DFT results

We ran r²SCAN on Mg<sub>2</sub>LiNTe (P4/mmm, no. 123) and found that its calculated E<sub>g</sub>^dir is 1.588 eV.
When ordered Cs<sub>0.5</sub>Rb<sub>0.5</sub>PbI<sub>3</sub> (Pmn2<sub>1</sub>, no. 31) is calculated with r²SCAN, the longitudinal acoustic velocity (polycrystalline average) is 2.052 km s⁻¹, the v<sub>t</sub> (polycrystal) is 1.111 km s⁻¹ and the Θ<sub>D</sub> (elastic) is 103.5 K.
When Al<sub>2</sub>Ni<sub>3</sub>PdTi<sub>2</sub> (P-4m2, no. 115) is calculated with DFT-LDA, the mean density of states in a window of roughly ±0.2 eV centred on E<sub>F</sub> is 0.832 states/eV per atom.
When MgCaSrPSb (Cmc2<sub>1</sub>, no. 36) is calculated with sX-LDA, the calculated energy gap is 1.2 eV.
We ran vdW-DF-cx on bismuthinite (Bi<sub>2</sub>S<sub>3</sub>) (remark: doubtful: it includes the strain energy of another functional's geometry) and found that its ΔE<sub>f</sub> is -0.5 eV atom⁻¹. When it is measured, the formation enthalpy is -143.1 kJ/mol (orthorhombic, 298 K).
When Cu<sub>5</sub>Ag (R32, no. 155) is calculated with HSE, the mean density of states in a window of roughly ±0.2 eV centred on E<sub>F</sub> is 0.243 states/eV per atom.
When InS (Fmm2, no. 42) is calculated with DFT-LDA, the ΔE<sub>f</sub> is -0.6 eV atom⁻¹. In experiments on InS (Pnnm), the formation enthalpy is -138.1 kJ/mol, or -0.7157 eV/atom (298.15 K).
We ran HSE on Cu<sub>3</sub>NaSe<sub>2</sub> (P-3m1, no. 164) and found that its V/N is 24 A^3/atom.